Computed values

Task: estimate the r2SCAN0+SOC result for triclinic InScBrI₃ in P1 (at the lattice parameters of AuScBrI₃).
Answer: calculated bandgap 2.45 eV

Task: estimate the DD-r2SCANH result for FeN3O3Br in P63mc (at 3 GPa).
Answer: calculated bandgap 3.46 eV

Q: What does PBEsol+SOC give for tetragonal LaCoGe in P4/nmm (-1.5% (001) biaxial strain)?
A: The calculated bandgap is 0.00 eV.

Task: estimate the revM11 result for SrYAuS3 in P21/m.
Answer: calculated bandgap 5.56 eV